Computed values

r²SCAN+rVV10 with HSE06 band edges predicts that a monoclinic La2Si2O7(011)/monoclinic TaON(100) heterostructure has a band offset VBM(film) − VBM(substrate) of 0.27 eV and a band offset CBM(film) − CBM(substrate) of 4.14 eV.
r²SCAN+rVV10 gives rhombohedral Y2C(0001) on a β-BaB2O4(11-20) substrate a d_min (film–substrate) of 2.34 Å and an interface dipole of 3.91 eV.
HSE06 + SOC predicts that Al0.0625Ga0.9375N/Al0.4375Ga0.5625N on GaN(0001) (remark: this method failed a lab check: barrier for holes) has a band offset VBM(first layer) − VBM(second layer) of 0.231 eV.
r²SCAN+rVV10 gives bixbyite Lu2O3(110) on a cubic HfO2(110) substrate a work of separation (WoS) of 3.53 J/m^2, a d_min (film–substrate) of 2.06 Å and an interface dipole of -0.81 eV.